Cd2STe (space group Pmc2_1), (010)-oriented surface, 15.0 Å film
functional: r²SCAN
ionisation energy: 5.45 eV

HfO8Ti2V (space group Cm)
functional: HSE06
theoretical occupied-unoccupied gap: 2.704 eV
largest local magnetic moment (spin contribution): 0.996 μB

antiperovskite rubidium auride oxide, Cl_O defect, 1 in 7
functional: r²SCAN
⟨d⟩ from the doped site to its 6 NNs: 3.158 Å
atomic volume change ΔΩ/Ω0: 3.767 %

B4CoFe2La2Pt (space group C222)
functional: r²SCAN
remark: doubtful: the average over energy may be far from the value at the Fermi level itself, and can even change the other way
density of electronic states g(E) within roughly 0.4 eV on either side of the Fermi level: 0.432 states/eV per atom

Br6IrLi2 (space group P-31m)
functional: vdW-DF2
ΔEf: -1.20 eV per atom

InGaSeTe (space group P63mc), Pb substituting for In, 1 in 8
functional: r2SCAN+D3(BJ)
remark: doubtful: the moment doesn't fit the electron count, so bands are partly filled on this k-mesh
total spin moment per cell: 0.556 μB
largest local magnetic moment (spin contribution): 0.100 μB

CdPb6Te7 (space group I4/mmm), Ag_Pb defect (site 2 of 3), 1 in 12
functional: r²SCAN
unit cell dimension a: 4.542 Å
c-axis length: 45.02 Å
⟨d⟩ from the doped site to its 6 NNs: 3.188 Å
atomic volume change ΔΩ/Ω0: -2.171 %

Hf3S5Se3Ti (space group Cm)
functional: rVV10
direction-averaged hole mass mh (harmonic mean): 0.352 m0

Co3Sc2Zr (space group P4/mmm)
functional: HSE06
density of electronic states g(E) within roughly 0.4 eV on either side of the Fermi level: 0.391 states/eV per atom
spin polarization around the Fermi energy: 10.49 %
largest local magnetic moment (spin contribution): 1.582 μB

AsSb2Sc4Te (space group P2/m)
functional: rev-vdW-DF2
density of electronic states g(E) within roughly 0.4 eV on either side of the Fermi level: 0.367 states/eV per atom

S3TeW2 (space group P3m1), P_S defect (site 2 of 6), 1 in 18
functional: HLE17
theoretical occupied-unoccupied gap: 0.000 eV

KNb3O9Rb2 (space group P3m1)
functional: r²SCAN
B0: 105 GPa

Co5Pd2 (space group C2/m), (100)-oriented surface, 8.4 Å film
functional: PBEsol+SOC
net spin moment: 1.37 Bohr magnetons per atom

CaO6TeZr (space group P312), S_O defect, 1 in 18
functional: vdW-DF2
remark: doubtful: it includes the strain energy of another functional's geometry
ΔE_sub: 3.06 eV

AlIn2N3 (space group R3), C_N defect (site 2 of 4), 1 in 24
functional: HSE06
remark: doubtful: it includes the strain energy of another functional's geometry
ΔE_sub: 4.01 eV

AsHf (space group R3m), V_As^× defect (site 2 of 2), 28-atom cell, Hf-rich
functional: PBEsol
formation energy E_f: 1.30 eV

A15 Mo3Pt, Nb_Mo defect, 1 in 24
functional: HSE06
density of electronic states g(E) within roughly 0.4 eV on either side of the Fermi level: 0.810 states/eV per atom

Fe5Co (space group P2/m)
functional: r2SCAN+rVV10
atomic volume: 11.4 Å³/atom

In2Se5 (space group P1), Bi substituting for Se (site 4 of 5), 1 in 20
functional: r2SCAN+D3(BJ)
ΔE_sub: 0.82 eV

InPtY2, (110) surface slab, about 10 Å thick (on the ordered crystal's own axes), with Ga for the outermost In
functional: r²SCAN
density of electronic states g(E) within roughly 0.2 eV on either side of the Fermi level: 0.591 states/eV per atom

SrSbO2Cl (space group Cmcm), (100) surface, 5.6 Å film
functional: r²SCAN
ionisation energy: 6.41 eV

Ba3MgO (space group Pm-3m), neutral Mg vacancy, 40-atom cell
functional: HSE06
density of electronic states g(E) within roughly 0.4 eV on either side of the Fermi level: 0.714 states/eV per atom

AlGaP2 (space group C2/m), As_P defect (next to 2 Al, 1 Ga and 1 P), 1 in 16
functional: r²SCAN
ΔE_sub: 0.25 eV

Ca3Cu4Si2 (space group C2/m), V_Ca^× defect (13-fold site), 27-atom cell
functional: PBEsol
density of electronic states g(E) within roughly 0.4 eV on either side of the Fermi level: 0.471 states/eV per atom

spinel magnesium orthogermanate, Si_O defect, 1 in 32
functional: SOGGA
remark: doubtful
theoretical max. energy gap near EF: 1.509 eV
observed: Mg2GeO4 (spinel, Fd-3m): optical gap 5.1 eV (film, spectroscopic ellipsometry)

Mg2AuGaSe4 (space group I-42m), (100) surface, 14.8 Å film
functional: PBEsol
theoretical Eg^dir: 1.136 eV

2H-tungsten ditelluride, Na_W defect, 1 in 8
functional: r2SCAN+rVV10
theoretical occupied-unoccupied gap: 0.000 eV

AgAuZr6 (space group I4/mmm), V_Zr^× defect (next to 12 Zr), 32-atom cell, from the pure elements
functional: PET-OMAD-S (machine-learned potential)
formation energy E_f: 2.66 eV

hafnium triselenide (HfSe3) (space group P2_1/m), La_Hf defect, 1 in 8
functional: r2SCAN+D3(BJ)
ΔE_sub: -0.26 eV

CdI6Sn2 (space group C2/m), 2D sheet, 1 layer
functional: rVV10
cleaving energy: 0.26 J/m²

GeHg2P4Si (space group I-4)
functional: r²SCAN
effective mass of electrons: 0.09 m0

As3Ga4In6P5Sb2 (space group Cm)
functional: r²SCAN
In3Ga2P4Sb–In3Ga2As4Sb mixing energy (R3m endmembers as reference): 5.703 meV per atom